First-principles data

a single Co adatom on Ru(0001) with Mn in a quarter of its top layer by PBEsol (remark: the added element's arrangement is assumed) => shortest interatomic distance to Ru at the equilibrium adsorption site (lowest in energy) 2.33 angstrom, h_ad at the global-minimum site (zero at the clean surface's outermost atom) 1.66 angstrom, Bader charge in the ground-state adsorption site 0.09 e, absolute Hirshfeld spin moment of the adatom at its most stable site 1.71 Bohr magnetons